Computed values

molybdenum impurity at the Σ5 (310)[001] symmetric tilt boundary in fcc copper, segregant areal density 1.24 nm^-2 by RPBE (remark: the same calculation in r2SCAN missed its lab check) => E_seg at the most stable site (reference: most stable site in bulk Cu, negative = bound) -0.54 eV